1. amorphous InGaZnO4 of low density (4.75 g/cm³), O atom (bonded to 1 In, 1 Ga and 1 Zn; 2.77 Å from the defect) at interstitial H (charge -1; as H on metal; nearest metals In at 1.7 Å, Ga at 2.8 Å, Ga at 3.5 Å and Zn at 3.7 Å): LAK on r2SCAN geometries (remark: such values missed their lab check; a learned potential made the glass; usually not the lowest form at this charge; the sign means little, as η is near 1) ¹⁷O QCC (C_Q) 4.58 MHz